Simulation summary

At the DFT (PBEsol) level, ordered AlAs$_{0.5}$P$_{0.5}$ [R3m] (1:1 superlattice) shows an average high-frequency dielectric constant of 8.897 and a zero-frequency electronic refractive index (directional average) of 2.983.

According to DFT (PBEsol), OsAsP [P2$_{1}$2$_{1}$2] (2:2 superlattice) (remark: doubtful) has an average high-frequency dielectric constant of 19.31 and a zero-frequency electronic refractive index (directional average) of 4.395.

When InI (Cmcm) is measured, the electronic permittivity is 7.7. According to DFT (PBEsol), InI [Cmcm] (remark: doubtful) has an average high-frequency dielectric constant of 11.25 and a zero-frequency electronic refractive index (directional average) of 3.355.

According to DFT (PBEsol), ordered Al$_{0.5}$Ga$_{0.5}$P$_{0.5}$As$_{0.5}$ [R3m] (2:2 superlattice) (remark: doubtful) has an average high-frequency dielectric constant of 10.14 and a zero-frequency electronic refractive index (directional average) of 3.185.